Computed values

When ScYNiSiO6 in R3 is calculated with PBEsol+SOC, the largest single-site spin moment (m_max) is 1.535 Bohr magnetons and the highest atom-resolved orbital moment mL in absolute value is 0.135 Bohr magnetons. When defect chalcopyrite manganese gallium sulfide (+3% biaxial strain in (001), no Poisson relaxation) is calculated with DD-r²SCANH, the largest single-site spin moment (m_max) is 4.549 Bohr magnetons. When Cu2SiO4 in I-42d is calculated with optB88-vdW+U, the largest single-site spin moment (m_max) is 0.775 Bohr magnetons. When FeNbP in F-43m (lattice fixed to that of NbFeAs) is calculated with TASK, the largest single-site spin moment (m_max) is 0.000 Bohr magnetons. When Eu2FeH6 in Fm-3m (-0.5% biaxial strain in the (001) plane) is calculated with PBEsol+SOC, the largest single-site spin moment (m_max) is 6.507 Bohr magnetons and the highest atom-resolved orbital moment mL in absolute value is 0.392 Bohr magnetons. We ran HISS on Ir4ErSr in F-43m and found that its largest single-site spin moment (m_max) is 2.992 Bohr magnetons. When GdScO3 in Pnma (+3% uniaxial strain along [100]) is calculated with TASK, the largest single-site spin moment (m_max) is 6.752 Bohr magnetons. We ran optPBE-vdW on VTiBr6 in P-31m and found that its largest single-site spin moment (m_max) is 2.214 Bohr magnetons.